| Compound | Symmetry | Theory | Result |
|---|---|---|---|
| LaHf2N3 | P-3m1 | r²SCAN | modulus of the hafnium nuclear quadrupole coupling e²Qq/h 643 MHz; position of the highest-frequency peak in the hafnium NQR spectrum 138 MHz |
| BeS4Zn3 | P-43m, No. 215 | HSE | computed bandgap energy 4.02 eV |
| Au5Y2Zn3 | Cmc21, No. 36 | r²SCAN | minimum gold–zinc bond distance d_min 2.55 angstrom; minimum yttrium–gold bond distance d_min 2.98 angstrom; minimum yttrium–zinc bond distance d_min 2.99 angstrom |
| Cu2O24P6SnV3 | P1, No. 1 | r2SCAN+U | 3d orbital population per Cu atom (occupied states) 9.5; copper 3d band centre (filled states only, valence band top at zero) -1.51 eV; 5s orbital population per Sn atom (occupied states) 0.6; tin 5s band centre (filled states only, valence band top at zero) -10.33 eV; 5p orbital population per Sn atom (occupied states) 0.9; tin 5p band centre (filled states only, valence band top at zero) -7.77 eV |
| Mg2MnNbO6 | P1, No. 1 | HSE | computed bandgap energy 2.89 eV |
| BaHfSb2 | R-3m | r2SCAN+rVV10 | mean imaginary part of the interband dielectric function from 800 to 2500 nm 15 |
| FeRh4Si2 | R-3m, No. 166 | r²SCAN | logarithmic volume derivative of the magnetic moment 0.51; K 227 GPa |
| NiPdRh4 | P4/mmm, No. 123 | r²SCAN | magnetic moment per atom 0.56 μB per atom |
| Tl5AgI4Br2 | Amm2 | r2SCAN+rVV10 | V/N 40.7 Å³ per atom |
| C14H12N2O4 | P-1, No. 2 | r2SCAN+rVV10 | m_e* (DOS) 3.0 m0; effective density of states at the conduction band edge at 300 K 1.3e+20 cm⁻³; energy of the next conduction band above the lowest one 0.18 eV; hole effective mass m_h* 29 m0; m_h* (DOS) 17 m0; valence-band effective DOS at 300 K 1.8e+21 cm⁻³ |
| Cl6FeKMn | P312, No. 149 | r2SCAN+U+rVV10 | minimum iron–chlorine bond distance d_min 2.40 angstrom; minimum manganese–chlorine bond distance d_min 2.52 angstrom; minimum potassium–chlorine bond distance d_min 3.08 angstrom |
| InPd9Y2 | P4/mmm, No. 123 | r²SCAN | small-sphere absorption in water over the 400–700 nm range 12 μm²/μm³; small-sphere absorption in water over the 700–1350 nm range 6.0 μm²/μm³ |